DFT results

Compound	Space group	Functional	Density of states N(E) averaged over approximately EF ± 0.2 eV [states/eV per atom]	Mean Fermi velocity ⟨vF⟩ [10⁵ m/s]
In2Cu	Fm-3m	MS2	0.322	12.78